Computed values

DFT-LDA predicts that CdF$_6$Pt [P$\bar{3}$1c, #163] (same cell size and shape as ZnPtF$_6$) has a calculated minimum direct band gap of 2.241 eV.
GGA-PBEsol predicts that AuHfNi$_2$Zr [Cmmm, #65] (biaxial ε$_∥$ = -1%, (001) plane) (remark: doubtful) has a density of states within about 0.2 eV of the Fermi energy of 0.599 states/eV per atom.